The (100) surface of PtGeS [Pca21] (8.8 Å film) was studied in N12-SX, where its electron affinity equals 4.4 eV.
Within r2SCAN+rVV10, a sheet of WOF3 [Cmcm] (2 layers) is found to have a cleavage energy of 0.4 J/m².